DFT results

compound	symmetry	functional	result
LiY3Tl4	R-3m, #166	DFT-r2SCAN	states at Fermi level with spin-orbit coupling 0.38 per eV per atom
Ti2VIr3	Pmmm	DFT-r2SCAN	states at Fermi level with spin-orbit coupling 0.84 per eV per atom; cohesive energy with spin-orbit coupling 6.30 eV/atom
SrCu4Au8	I4/mmm, #139	DFT-r2SCAN	states at Fermi level with spin-orbit coupling 0.25 per eV per atom
Y3IrGa3Si2	P-62m, #189	DFT-r2SCAN	states at Fermi level with spin-orbit coupling 0.22 per eV per atom
Y3Mg3PtAl2	P-62m, #189	DFT-r2SCAN	states at Fermi level with spin-orbit coupling 0.63 per eV per atom; cohesive energy with spin-orbit coupling 3.87 eV/atom
La3IrBiO	P21/m	r2SCAN+rVV10	states at Fermi level with spin-orbit coupling 0.73 per eV per atom
IrZnGe2	Cmcm, #63	DFT-r2SCAN	states at Fermi level with spin-orbit coupling 0.31 per eV per atom
Ti2TaNb2B6	Cmmm, #65	DFT-r2SCAN	states at Fermi level with spin-orbit coupling 0.19 per eV per atom; cohesive energy with spin-orbit coupling 6.98 eV/atom